{"compound": "monoclinic HfO2", "space_group": "P2_1/c, monoclinic", "system": "Nb_Hf defect, charge 0, spin 1/2, about C1 symmetry, nucleus: Nb with 7 O at 2.00 to 2.26 Å, part of the defect and with the most spin", "method": "DD-PBE0 on HSE06 geometries", "remark": "not checked against measurements", "⁹³Nb quadrupolar coupling constant (CQ) [MHz]": 125}
{"compound": "baddeleyite (ZrO2)", "system": "Nb_Zr defect, charge -1, spin 1, about C1 symmetry, nucleus: Nb with 7 O at 2.11 to 2.28 Å, part of the defect and with the most spin", "method": "PBEsol on HSE06 geometries", "remark": "not checked against measurements; the sign means little, as η is near 1", "⁹³Nb quadrupolar coupling constant (CQ) [MHz]": 38.7}